Simulation summary

With r²SCAN, we obtain for Mo2CoNiGe2 (Pmc21) a ΔEf of -0.12 eV/atom.
Calculations on PtPd2Ag3 (P-3m1) with vdW-DF3-opt1 (remark: doubtful: it includes the strain energy of another functional's geometry) yield a ΔEf of -0.02 eV/atom.
With GGA-PBEsol, we obtain for SrY4Se5 (R-3m) a ΔEf of -1.90 eV/atom.
Calculations on MgLa3AlS7 (P63) with optB88-vdW (remark: doubtful: it includes the strain energy of another functional's geometry) yield a ΔEf of -2.17 eV/atom.
Calculations on LaRuSn3 (I4mm) with GGA-PBEsol yield a ΔEf of -0.52 eV/atom.
Calculations on Ba2Pt (R-3m) with HSE (remark: doubtful: it includes the strain energy of another functional's geometry) yield a ΔEf of -0.71 eV/atom.
With DFT-LDA, we obtain for Mg3PtAu2 (P4/mmm) (remark: doubtful: it includes the strain energy of another functional's geometry) a ΔEf of -0.70 eV/atom.
Calculations on PtAg (Pmmn) with GGA-PBEsol yield a ΔEf of -0.01 eV/atom.